Calculated properties

Li₂MoOF₅ [Cm], neutral vacant F site (site 2 of 3), supercell of 27 atoms; DFT (PBEsol) (remark: doubtful: differences from other cells or methods may come from unequal k-meshes, smearings or other settings); maximum local spin moment 0.864 μB